Computed values

bare Cu(111), reaction [C6H6N]* + SiH(NMe2)3 → NMe2* + [C6H6N]SiH(NMe2)2 (SiH(NMe2)3 = tris(dimethylamino)silane) at a full inhibitor layer of aniline (bound by aniline → C6H6N* + ½ H2; 5.4 per nm²), less one molecule per cell,, 1.48 nm² cell, gas at 10 Pa by transition-state theory on rev-vdW-DF2//r2SCAN+rVV10 (remark: not checked against measurements; a lower path may exist; a surface atom is drawn up, over an unknown barrier; an inhibitor lifts off the surface, over an unknown barrier; from a constrained structure, not a true saddle; with estimated vibrations) -> Arrhenius parameter Ea for the rate constant from the adsorbed state at 250 °C 4.12 eV, lg(k/s⁻¹) for the reaction starting from the adsorbed state, 250 °C -27.6, log10 of the fraction of impinging molecules that react at 250 °C -42.3
OH-terminated amorphous SiO2 (4.1 OH nm⁻²), reaction O-H* + Cu(dmap)2 → O-Cu(dmap)* + Hdmap (Cu(dmap)2 = bis(1-dimethylamino-2-propoxo)copper) at a full inhibitor layer of (dimethylamino)trimethylsilane (bound by SiMe3(NMe2) + H* → SiC3H9* + C2H7N; 2.8 per nm²), 1.45 nm² cell, gas at 10 Pa by transition-state theory on optB88-vdW//r2SCAN+rVV10 (remark: not checked against measurements; crowded by its periodic images; one patch of a glass that a learned potential made; the slab has a lower form; with estimated vibrations) -> Arrhenius parameter Ea for the rate constant from the adsorbed state at 250 °C 1.91 eV, lg(k/s⁻¹) for the reaction starting from the adsorbed state, 250 °C -8.5